Simulation summary

monoclinic CsCa3Ir (space group P21/c, no. 14), (100) surface by DFT-r2SCAN -> E_vac − EF 2.10 eV
triclinic LiSc8(NH)(NH2)3F20 (space group P1, no. 1) by DFT-r2SCAN -> enthalpy of formation -3.09 eV atom⁻¹